hexagonal HfSrLi2Ge2 in P-62m, No. 189, -3.6% uniaxial strain parallel to [11-20] by PET-MAD-S 1.6+D3(BJ) (machine-learned potential) → ΔE vs. the undeformed cell 7.278 meV per atom, uniaxial stress (tension positive) -3.280 GPa
trigonal ordered In0.5Ga0.5N in P3m1, No. 156, under biaxial strain of -1.5% in the (0001) plane by PET-OMAD-S (machine-learned potential) → ΔE vs. the undeformed cell 5.763 meV per atom, average in-plane stress (tensile positive) -4.623 GPa